Computed values

Compound; Functional; Remark; Reaction energy for dissociation at 0 K [eV]
gas-phase dissociation Ag(allyl)⁻ → Ag⁻ + allyl; ωB97M-V//ωB97X-D3(BJ); not checked against measurements; 0.90